Simulation summary

At the r²SCAN+U level, tetragonal CuPdO₂ (space group I4₁/amd) shows a maximum local magnetic moment of 0.60 μB, a net magnetization of 0.00 T and an energy gain of the FM state over the most stable alternative spin configuration of -13.7 meV per magnetic atom.
At the r2SCAN level, monoclinic AuGa₃O₆ (space group P2/m) shows a calculated lowest direct bandgap of 1.90 eV.